[HSE06 on r2SCAN geometries] a-InGaZnO4 (low density, 4.75 g/cc), In atom (bonded to 5 O; 2.58 Å from the defect) at interstitial H (charge -1; as a hydroxyl; nearest metals Zn at 2.4 Å, In at 2.6 Å, In at 2.6 Å, In at 2.9 Å and Zn at 3.2 Å) (remark: such values missed their lab check, which had only other elements; a learned potential made the glass; it may ionize in a larger cell; metals trap two of the electrons, and in HSE06 such forms are almost never as stable as charge +1): ¹¹⁵In NMR quadrupolar coupling parameter C_Q = -174 MHz